At the GGA-PBEsol level, the band of the symmetric Si-Cl stretch of Cl bonded to Si (the higher in wavenumber of 2 such; one mode per cell) at the reacting site after the step O-H* + Si2Cl6 → O-Si(SiCl3)Cl2* + HCl (SiCl3 = trichlorosilyl) on SiO$_2$ (amorphous, surface OH: 4.1 nm⁻²) (1.5 nm² cell) (remark: not checked against measurements; one small patch, and a learned potential made the glass; the product may have lower forms; less sure, as it couples to atoms that were held; rough, from few k-points) shows an infrared intensity (per cell, summed over both in-plane directions) of 70 km/mol.

According to GGA-PBEsol, the band of the bend of SiH bonded to three Si (2 modes per cell) at the reacting site before the step Si-H* + B2H6 → Si-B2H5* + H2 on H-terminated Si(100)-(2×1) (one H per dimer atom) (1.2 nm² cell) (remark: not checked against measurements; rough, from few k-points) has an infrared intensity (per cell, summed over both in-plane directions) of 580 km/mol.